First-principles data

Calculations on Pb₃EuSe₄ (Cmmm, #65) with r2SCAN+rVV10 yield a shear modulus of 28.2 GPa and a Young's modulus of 72 GPa. Calculations on ThNBr (thorium nitride bromide) (P4/nmm, #129) (spin polarisation off) with DFT-r2SCAN yield a shear modulus of 28 GPa and a Young's modulus of 68 GPa. Calculations on AgIn5Se8 (P-42m) with DFT-r2SCAN yield a shear modulus of 14 GPa and a Young's modulus of 37 GPa. With DFT-r2SCAN, we obtain for Pa₃Ni₂ (R3̄, #148) a shear modulus of 25 GPa and a Young's modulus of 69 GPa.